Computed values

| crystal | symmetry | theory | bulk modulus B_0 [GPa] |
|---|---|---|---|
| Au₅ZnSb | P4/mmm | DFT-r2SCAN | 114 |
| Mg2RuIrSn4 | Amm2 | DFT-r2SCAN | 102 |
| SrCaCo | C2/m | r2SCAN+rVV10 | 19 |
| Ba₃Sr₂Pd₂ | C2/m | DFT-r2SCAN | 15 |